Computed values

initially unpassivated InP(110) with chlorine adsorbed to an areal density of 1.4 atoms/nm², 1.47 nm² supercell | r²SCAN+rVV10 (remark: a rebuilt layer, which a real surface needn't reach; from a provisional projection) | average ICOHP of uncleaved indium–phosphorus back bonds before the surface is modified (raised surface In with 2 added Cl attached): -5.07 eV | mean ICOHP after surface treatment for the intact indium–phosphorus back bonds of a lifted surface In attached to 2 added Cl: -4.25 eV